DFT results

[RPBE] N solute at the bcc Mo Σ17(530)[001] STGB, solute coverage 1.15 atoms/nm² (remark: the same calculation in r2SCAN missed its lab check): minimum segregation energy over all sites, relative to the most stable bulk Mo site (negative if bound) = -1.79 eV
[r²SCAN ΔSCF on r²SCAN+rVV10 geometries] bare Si(100), with buckled dimers (p(2×2)), C atom (in C2H6Pt; bonded to 3 H and Pt; one of 2 alike) of reacted Pt(MeCp)Me3 (split into C8H13Pt (on Si) and CH3 (on Si)), coverage 0.85 per nm² (remark: not checked against measurements; other products may be lower): core-level C 1s binding-energy shift (relative to C bonded to 3 H and Pt in gaseous Pt(MeCp)Me3) = -0.56 eV, initial-state part of the C 1s shift (relative to C bonded to 3 H and Pt in gaseous Pt(MeCp)Me3) = 1.28 eV, final-state (screening) part of the C 1s shift (relative to C bonded to 3 H and Pt in gaseous Pt(MeCp)Me3) = -1.84 eV